Calculated properties

- β-ZrF4(-111) slab, reaction Zr* + 4 F* + 3 Hhfac(g) → Zr vacancy + ZrF(hfac)3(g) + 3 HF(g) at a top Zr atom (originally bonded to 6 F), 1.80 nm² cell: ωB97M-V//r²SCAN+rVV10 (remark: r2SCAN+rVV10 missed its lab check on which materials etch) energy of the overall reaction per atom removed 2.10 eV
- (11-20)-oriented α-AlF3, reaction Al* + 3 F* + 2 SiH4(g) → Al vacancy + AlH2F(g) + 2 SiH3F(g) at a top Al atom (originally bonded to 5 F), 1.39 nm² cell: RPBE//r²SCAN+rVV10 (remark: r2SCAN+rVV10 missed its lab check on which materials etch) energy of the overall reaction per atom removed 3.38 eV
- fluorine-passivated α-Al2O3(0001) with 15.3 fluorine atoms per nm², reaction Al* + 3 F* + SiCl4(g) → Al vacancy + AlF2Cl(g) + SiFCl3(g) at a top Al atom (originally bonded to 3 O and 3 F), 1.37 nm² cell: ωB97M-V//r²SCAN+rVV10 (remark: r2SCAN+rVV10 missed its lab check on which materials etch) energy of the overall reaction per atom removed 4.36 eV
- HfF4(100) plus one HfF4 unit, reaction Hf* + 4 F* + 2 NH3(g) → HfF4(NH3)2(g) at the added Hf atom (originally bonded to 6 F), 1.52 nm² cell: RPBE//r²SCAN+rVV10 (remark: not checked against measurements) energy of the overall reaction per atom removed -1.36 eV